RPBE//rev-vdW-DF2 run on adsorbed CH₂CHCHC on Al/Rh-terminated RhAl(110) (remark: the same calculation in rev-vdW-DF2 missed its lab check) finished: formation energy referenced to gas-phase CH₄ and H₂ = 6.13 eV
ωB97M-V//ωB97X-D3(BJ) run on gas-phase dissociation MoO2Me → Mo(O)Me + O (remark: not checked against measurements) finished: BDE(0 K) = 6.36 eV
rev-vdW-DF2 run on reaction Ti(N(CH3)2)2* → Ti(N(CH3)2)* + N(CH3)2* on Al-terminated γ-TiAl(110) (remark: this method puts whole depositions too far uphill) finished: ΔE_rxn (species adsorbed separately) = 0.72 eV
HISS run on O dangling bond (backed by one Si) near the interface of SiO2 on Si(001), 3.8 Å into the amorphous SiO2 from interface 1, total charge 0, reaction: O-H → bare O + H on a nearby anion (remark: one path at one site in one model; not checked against measurements) finished: ΔE_rxn = 2.48 eV